DFT results

formula, symmetry, case, theory, remark, result
Li2Ag4ZnPb, R-3m, -3.6% biaxial strain in the (0001) plane, PET-OMat-S (machine-learned potential), -, mean atomic volume 17 Å³/atom
Ta2O5, Pmmn, -0.75% uniaxial strain along [010], GGA-PBE, -, electron effective mass m* 0.47 mₑ
TiSiO₄, No. 186, -, GGA-PBE, doubtful, harmonic mean of the directional hole effective masses 1.817 mₑ
BiSbSe3, -, sheet, PBE+D3(BJ), doubtful, ionization energy 5.6 eV
Rb₂NiO₂, No. 139, -, GGA-PBEsol, -, "elastic stiffness coefficient c44 9.42 GPa; highest spin magnetic moment among all atomic sites 1.191 μ_B; Hill-averaged Poisson ratio 0.302; longitudinal sound velocity v_l (polycrystalline) 3.408 km s⁻¹; speed of sound (shear waves, polycrystal) 1.814 km s⁻¹; elastic Debye temperature θ_D 215.1 K"
4H-SiC, -, (0001)-plane biaxial strain: -1.2%, non-SCC DFTB (tight binding), -, lowest Γ-point phonon frequency excluding acoustic modes (imaginary reported as negative) 205.8 cm-1
Ti₂Nb₄C₃, No. 164, -, PW91, doubtful, density of states within about 0.2 eV of the Fermi energy 0.727 states/eV per atom
LaNiGe₂O₇, No. 67, -, PBE+U, -, highest spin magnetic moment among all atomic sites 1.830 μ_B